First-principles data

r²SCAN run on a-In–Ga–Zn–O with cation ratio In:Ga:Zn = 1:2:1, O atom (bonded to 1 In and 2 Ga at 1.84 to 2.15 Å), defect-free, melt-quenched sample 6 (remark: such values missed their lab check; a learned potential made the glass) finished: C_Q (e²qQ/h) of ¹⁷O = 4.17 MHz, asymmetry parameter of the nuclear quadrupole interaction = 0.38
r²SCAN run on a-In–Ga–Zn–O with cation ratio In:Ga:Zn = 1:3:6, O atom (bonded to 2 Ga and 1 Zn; 2.82 Å from the defect) at interstitial H (charge -1; as a hydroxyl; nearest metals Zn at 2.3 Å, Zn at 2.5 Å, Ga at 2.6 Å, Ga at 2.6 Å and Zn at 2.7 Å) (remark: such values missed their lab check; a learned potential made the glass; it may ionize in a larger cell; metals trap two of the electrons, and in HSE06 such forms are almost never as stable as charge +1; the sign means little, as η is near 1) finished: C_Q (e²qQ/h) of ¹⁷O = 5.18 MHz, asymmetry parameter of the nuclear quadrupole interaction = 0.94